At the DFT (r2SCAN) level, titanium on the scandium sublattice at the (113)[1-10] symmetric tilt CSL boundary (Σ = 11) in the L1_2 phase of Al3Sc (solute at its minimum-energy site, area per solute 1.11 nm²) shows a closest Ti-Al separation at the solute atom of 2.72 angstrom, a closest Ti-Sc separation at the solute atom of 2.94 angstrom, a Bader charge on the Ti solute atom of 0.78 e and a volume of the Voronoi polyhedron around the Ti solute of 17.2 Å3.